Computed values

We ran HSE06+D3 on triclinic C₅H₁₀N₂O₇P₂ (space group P-1) (at p = 6 GPa) and found that its longest distance from C to its first shell of neighbours is 1.524 Å and its change in volume is -13.74 %.